First-principles data

## MgLa2Y (space group P4mm)
HSE06 results
formation enthalpy: -0.06 eV per atom

## Ca4Mg2Sb3As (space group Cm, No. 8)
r2SCAN results
formation enthalpy: -1.11 eV per atom

## tungsten digermanide (WGe2) (space group I4/mmm, No. 139)
PBEsol results
formation enthalpy: -0.03 eV per atom

## LiBa2AgAs2 (space group P-6m2)
PET-OMAD-S+D3(BJ) (machine-learned potential) results
formation enthalpy: -0.89 eV per atom

## KRhS2 (space group P-3m1, No. 164)
r2SCAN results
formation enthalpy: -0.94 eV per atom

## SrCaHgF6 (space group Imm2, No. 44)
r²SCAN+D3(BJ)-ATM results
formation enthalpy: -3.38 eV per atom

## HfZrPb (space group P4/nmm, No. 129)
BEEF-vdW results
formation enthalpy: -0.04 eV per atom

## BaSr3Cu4Sb4 (space group C2/m)
BLYP results
formation enthalpy: -0.78 eV per atom

## Zr2AlN (space group R-3m, No. 166)
HSE06 results
remark: doubtful: it includes the strain energy of another functional's geometry
formation enthalpy: -1.17 eV per atom

## In3Ge (space group I4/mmm, No. 139)
LDA results
formation enthalpy: 0.10 eV per atom

## Cu2PbSe2Te (space group Imm2, No. 44)
LDA results
remark: doubtful: it includes the strain energy of another functional's geometry
formation enthalpy: -0.10 eV per atom

## indium monosulfide (InS) (space group Fm-3m, No. 225)
RPA@r²SCAN results
formation enthalpy: -0.58 eV per atom
observed: InS (Pnnm): formation enthalpy -32 kcal/mol (298 K)

## HfTiCN (space group Pmn21)
HSE06 results
remark: doubtful: it includes the strain energy of another functional's geometry
formation enthalpy: -1.04 eV per atom

## Ca6PtAg (space group Amm2, No. 38)
PET-OMat-S (machine-learned potential) results
formation enthalpy: -0.40 eV per atom

## CaLa2Zn3 (space group P4/mmm, No. 123)
AM05 results
formation enthalpy: -0.16 eV per atom

## TiGe (space group Cmcm, No. 63)
PBEsol results
formation enthalpy: -0.68 eV per atom